DFT results

## Ti2RhPtGa2 (P-6m2)
SevenNet-l3i5 (machine-learned potential) results
bulk modulus K: 171 GPa

## Na2YAgBr6 (R3)
DFT (PBEsol) results
bulk modulus K: 12 GPa